First-principles data

r2SCAN+rVV10 run on BaSi2As2 (P4_2mc) finished: incompressibility = 59 GPa
PBE run on NbO2 (P2_1/c) finished: incompressibility = 227 GPa [measured: NbO2 (tetragonal, I41/a): bulk modulus = 235.8 GPa (298 K, adiabatic, Hill average from single-crystal constants, ultrasonic pulse)]
PBE run on LiBeN (P21/c) finished: incompressibility = 101 GPa
PBE run on Zr2TiW3 (Cmcm) finished: incompressibility = 180 GPa
r2SCAN+rVV10 run on K4CdAs2 (R-3m) finished: incompressibility = 17 GPa
r2SCAN run on Y4Se5S (Pmc2_1) finished: incompressibility = 73 GPa
r2SCAN run on TiVN (Pnma) finished: incompressibility = 235 GPa
r2SCAN+U run on Ra2VSi2O7Br (P4bm) finished: incompressibility = 96 GPa
r2SCAN run on La3Pd4Zn4 (Immm) finished: incompressibility = 86 GPa
r2SCAN run on Dy4Ir7Sn6 (I4mm) finished: incompressibility = 119 GPa
r2SCAN run on RhPtGe (Pnma) finished: incompressibility = 212 GPa
r2SCAN run on Lu2(CN2)3 (R32) finished: incompressibility = 89 GPa